r²SCAN gives Mg2Pt3Si2 in R3m an average Bader volume of Mg of 5.1 Å3, an average Bader volume of Pt of 23.2 Å3 and an average Bader volume of Si of 14.9 Å3.
r²SCAN predicts that RuPd2Pt8 in C2/m has an average Bader volume of Ru of 12.9 Å3, an average Bader volume of Pd of 13.9 Å3 and an average Bader volume of Pt of 15.7 Å3.
r²SCAN predicts that MnNi5Se in P4/mmm has an average Bader volume of Mn of 10.2 Å3, an average Bader volume of Ni of 11.8 Å3 and an average Bader volume of Se of 17.3 Å3.
r2SCAN+rVV10 gives C2H6N4NaO4P in C2/c an average Bader volume of Na of 8.0 Å3, an average Bader volume of C of 4.2 Å3, an average Bader volume of P of 3.2 Å3, an average Bader volume of O of 17.2 Å3, an average Bader volume of N of 15.7 Å3 and an average Bader volume of H of 3.1 Å3.
r²SCAN gives Ba5Zn2 in C2/c an average Bader volume of Ba of 44.1 Å3 and an average Bader volume of Zn of 54.9 Å3.
r²SCAN gives CrRuGa in I4mm an average Bader volume of Cr of 10.8 Å3, an average Bader volume of Ru of 17.1 Å3 and an average Bader volume of Ga of 12.8 Å3.
r²SCAN gives Ti3InC in Cmcm an average Bader volume of Ti of 11.7 Å3, an average Bader volume of In of 27.8 Å3 and an average Bader volume of C of 14.2 Å3.
r²SCAN gives Nb2IrB2 in P4/mbm an average Bader volume of Nb of 12.0 Å3, an average Bader volume of Ir of 17.9 Å3 and an average Bader volume of B of 9.1 Å3.
r²SCAN gives ilmenite-type AgBiO3 an average Bader volume of Ag of 18.4 Å3, an average Bader volume of Bi of 13.6 Å3 and an average Bader volume of O of 13.9 Å3.
r2SCAN+rVV10 predicts that PuIBrF in R3m has an average Bader volume of Pu of 19.4 Å3, an average Bader volume of I of 43.4 Å3, an average Bader volume of Br of 36.0 Å3 and an average Bader volume of F of 11.4 Å3.
r²SCAN predicts that La3InSi in Fmm2 has an average Bader volume of La of 26.8 Å3, an average Bader volume of In of 39.0 Å3 and an average Bader volume of Si of 34.9 Å3.
r²SCAN gives Pd3Zn2Si in Cmmm an average Bader volume of Pd of 16.4 Å3, an average Bader volume of Zn of 11.5 Å3 and an average Bader volume of Si of 11.1 Å3.